Calculated properties

Formula & Symmetry & Case & Method & Remark & Result \\
\hline
bixbyite indium sesquioxide & Ia$\bar{3}$, No. 206 & technetium substituting for indium, most stable configuration of each charge state & HSE06 & the supercell may bias an open shell's anisotropy; not checked against measurements & ΔE$_{form}$ at ε$_{vol}$ = -1.5% (hydrostatic), q = +1, E$_{F}$ at VBM -81 meV; ΔE$_{form}$ at ε$_{vol}$ = +1.5% (hydrostatic), q = +1, E$_{F}$ at VBM 78 meV; E$_{f}$(ε) − E$_{f}$(0) for charge state q = +1 with E$_{F}$ at the VBM, biaxial strain ε = -2% in the (001) plane, most favorable orientation -74 meV; E$_{f}$(ε) − E$_{f}$(0) for charge state q = +1 with E$_{F}$ at the VBM, biaxial strain ε = +2% in the (001) plane, most favorable orientation 138 meV; formation enthalpy change of the defect in charge state +1 with uniaxial loading along [110] to -1% strain, preferred orientation, Fermi energy at the valence-band edge -19 meV; formation enthalpy change of the defect in charge state +1 with uniaxial loading along [110] to +1% strain, preferred orientation, Fermi energy at the valence-band edge 14 meV \\
180° (010) wall between ferroelectric domains of Pca21 orthorhombic Hf$_{0.821}$Y$_{0.089}$Nb$_{0.089}$O$_{2}$ & - & tetragonal pattern flipped at the wall, polar layers unshifted, local structure as in the Pbca phase, one random solid-solution snapshot, N = 168 sites & r2SCAN on r2SCAN+rVV10 geometries & not checked against measurements & domain-wall energy -26 mJ/m²; mean barrier for the wall to move one step, held flat (with oxygen crossing the cation plane) 277 mJ/m² \\